formula	space group	theory	remark	formation energy referenced to the Fm-3m phases of LiF and LiCl [meV atom⁻¹]
Li4Cl3F	Pm-3m	DFT-PBEsol	doubtful: the cell and its end members may not have kept one structure	110.6
Li₄ClF₃	Pm-3m	DFT-r2SCAN	doubtful: the cell and its end members may not have kept one structure	181.3